Ca4FeN4 (Ibca) was studied in r2SCAN, where its shortest Fe–N bond length equals 1.70 Å and its shortest Ca–N bond length equals 2.42 Å.

Within r2SCAN+rVV10, LaMnInSe3 (Pnma) is found to have an electron effective mass along the a axis of 1.6 m_0, an electron effective mass along [010] of 2.4 m_0 and an electron mass parallel to the c-axis of 4.2 m_0.

Ti2CoIr2AuAl2 (P-4m2) was studied in r2SCAN, where its 400–700 nm absorption cross section per volume of a sphere in water in the small-particle limit equals 9.7 μm²/μm³ and its 700–1350 nm absorption cross section per volume of a sphere in water in the small-particle limit equals 4.9 μm²/μm³.

Within r2SCAN+rVV10 shifted to the HSE06 gap, C30H36Br2N2O4 (P-1) is found to have a static refractive index n(0) of 1.81, a high-frequency dielectric constant ε∞ of 3.27, a RI at 589 nm of 1.93, a Δn (long-wavelength limit) of 0.411, an optical birefringence at 589 nm of 0.560 and a direct absorption onset at α = 1 μm⁻¹ of 2.59 eV.

Within r2SCAN, Cs3ZrOF5 (I4mm) is found to have an in-plane (ab) electron effective mass of 0.52 m_0 and an electron mass parallel to the c-axis of 0.46 m_0.

Ca3LaIn4 (R-3m) was studied in r2SCAN, where its incompressibility equals 42 GPa.

WRh3Zn2 (P4/mmm) was studied in r2SCAN, where its mean W Bader volume equals 13.7 Å^3, its mean Rh Bader volume equals 15.8 Å^3 and its mean Zn Bader volume equals 10.6 Å^3.

AgPtF5 (C2/c) was studied in r2SCAN, where its electron occupation of the 4d subshell per silver atom equals 9.9, its centroid of the occupied Ag 4d PDOS (E_VBM = 0) equals -0.66 eV, its electron occupation of the 5d subshell per platinum atom equals 7.4, its centroid of the occupied Pt 5d PDOS (E_VBM = 0) equals -4.36 eV, its electron occupation of the 2p subshell per fluorine atom equals 5.5 and its centroid of the occupied F 2p PDOS (E_VBM = 0) equals -4.68 eV.